DFT results

Formula & Symmetry & System & Theory & Electron affinity (EA) [eV] \\
\hline
In$_2$AlAs$_3$ (indium aluminum arsenide) & P6$_3$mc & (10-10)-oriented surface, film thickness 10.9 Å & DFT (LDA) & 4.44 \\
α-AgVO3 & C2/c & (001) surface, 7.9 Å film & DFT-HSE06 & 4.45 \\